Calculated properties

At the DFT (r2SCAN) level, a fluorine–hydrogen defect pair (F_O–H_i) in MgO (#225) (charge 0, C3v symmetry, local vibrational mode: the highest of 2, 2-fold degenerate) shows a KE(defect H)/KE(mode) of 0.97.

At the RPBE level, P in place of Si at the coincident-lattice interface between the Si-terminated (111) face of CoSi2 and the (110) face of bcc Ta (one solute atom per 1.22 nm², matched at 5:8 surface cells, rotated by 24.7°, Ta strained by 0.5% and -1.5%) (remark: not checked against measurements; an idealized interface, with no sites tried inside the Ta) shows an energy of the solute at its most stable segregation site minus that on a substitutional site in bulk CoSi2 of -0.55 eV.

According to r2SCAN+rVV10 with HSE06 band edges, a tungsten-for-antimony substitution in stibnite (Sb2S3) (on the 4c site with 5 S neighbours at a mean 2.70 Å) (remark: the carriers may be the host's own) has a lowest charge state that is stable of -2 e.

According to r2SCAN+rVV10, polar orthorhombic (Pca21) HfO2 with Lu on 6.25% of the cation sites and compensating vacancies on 1.56% of the O sites ((001) film at 0% biaxial strain, one quasi-random Hf30Lu2O63 cell, uniform polarization reversal with the polar and spacer layers swapping roles) has a mean anion displacement between the two polarization states, relative to the cations of 0.545 Å and a Z* of an anion averaged over its travel of -1.95 e.